Simulation summary

AgCrO4 (P21/c) by r2SCAN+rVV10 -> ΔHf -1.23 eV per atom
Rb3NaMn2Br8 (P-3m1) by r2SCAN+U+rVV10 -> magnetic moment per atom 0.00 μ_B/atom